Formula  Symmetry  System  Theory  Volume per atom (PBE) [Å³ per atom]  GGA-PBE formation energy E_form [eV atom⁻¹]
BaK2SiO4  I4/mcm  compare: mixture  GGA-PBE  17.21  -2.379